DFT results

Within rSCAN, a (100)-oriented surface of BSbO4 (space group #82) (12.0-Å-thick slab) (remark: doubtful: it includes the strain energy of another functional's geometry) is found to have a γ_surf of 1.3 J/m2.

Within SCAN, In-site Pb in GaInSbAs (space group #160) (1 out of 7) (remark: doubtful) is found to have an average DOS within approximately ±0.4 eV of the Fermi level of 0.182 states/eV per atom.